Q: What does DFT-HSE06 give for Ca2Al3InO8 (space group Pm)?
A: The formation energy is -2.81 eV/atom.

Task: estimate the r2SCAN+D3(BJ) result for NaBiSeTe (space group No. 160).
Answer: formation energy -0.75 eV/atom

Task: estimate the DFT-PBEsol result for Pb2CdSTe2 (space group No. 164).
Answer: formation energy -0.39 eV/atom

Q: What does MACE-MPA-0 (machine-learned potential) give for Ag2Sb2O7 (space group No. 12) (remark: doubtful: it relaxed to a cell whose proportions differ from the given one's by over 8%)?
A: The formation energy is -0.91 eV/atom.

Q: What does rev-vdW-DF2 give for PdNiAuIn (space group No. 47)?
A: The formation energy is -0.25 eV/atom.

Q: What does DFT-PBEsol give for MgAgPdAu (space group No. 47)?
A: The formation energy is -0.46 eV/atom.

Task: estimate the PET-MAD-S 1.6 (machine-learned potential) result for ScAlN2 (space group No. 10).
Answer: formation energy -1.77 eV/atom

Q: What does DFT-PBEsol give for LaYP2 (space group No. 123)?
A: The formation energy is -1.58 eV/atom.